Computed values

We ran HSE12 on the Ag-In compound AgIn5 [I4/mcm] (at 1 GPa) and found that its V/N is 24.5 Å^3/atom.
When thortveitite-type scandium digermanate is calculated with DFT (PBEsol), the V/N is 12.4 Å^3/atom.
When AuInS2 [P42/m] (+1% biaxial strain in the (001) plane) is calculated with DFT (r2SCAN) (remark: doubtful: it relaxed to a cell whose proportions differ from the given one's by over 8%), the V/N is 30.4 Å^3/atom.
When Cu6SiO8 [Fm-3m] (at 6 GPa) is calculated with optB88-vdW, the V/N is 11.9 Å^3/atom.
We ran PET-MAD-S 1.6 (machine-learned potential) on the ruthenium iridium oxide RuIr3O8 [Immm] (-2% biaxial strain in the (100) plane) and found that its V/N is 10.3 Å^3/atom.
When the Hf-V-Rh compound Hf2V3Rh [R-3m] (-1% biaxial strain in the (0001) plane) is calculated with hybrid DFT (HSE06), the V/N is 15.9 Å^3/atom.
We ran hybrid DFT (HSE06) on the zirconium titanium sulfide ZrTi2S [Cmcm] and found that its V/N is 16.1 Å^3/atom.
When Sc2TaNbO8 [Pnc2] (at 12 GPa) is calculated with MACE-MPA-0 (machine-learned potential), the V/N is 11.2 Å^3/atom.